DFT results

| Crystal | Case | Functional | Remark | Result |
|---|---|---|---|---|
| amorphous In-Ga-Zn oxide (In:Ga:Zn = 1:3:6) | O atom (bonded to 1 In, 1 Ga and 2 Zn; 3.84 Å from the defect) at interstitial H (charge -1; as a hydroxyl; nearest metals Zn at 2.5 Å, Zn at 2.6 Å, Zn at 2.7 Å, Ga at 2.8 Å and Ga at 2.8 Å) | r2SCAN meta-GGA | such values missed their lab check; a learned potential made the glass; metals trap two of the electrons, and in HSE06 such forms are almost never as stable as charge +1; the sign means little, as η is near 1 | electric quadrupole coupling constant C_Q of the O-17 nucleus -3.47 MHz; EFG tensor asymmetry 0.96 |
| glassy InGaZnO4 | O atom (bonded to 2 In, 1 Ga and 1 Zn; 3.26 Å from the defect) at an O vacancy holding one H (charge +1; as H on metal; the missing O was bonded to 3 In and 1 Ga; nearest metals In at 1.9 Å, In at 2.1 Å, Ga at 2.4 Å, In at 2.4 Å and Ga at 3.3 Å) | LAK on r2SCAN geometries | such values missed their lab check; a learned potential made the glass; includes a lasting rearrangement of the glass | electric quadrupole coupling constant C_Q of the O-17 nucleus 1.47 MHz |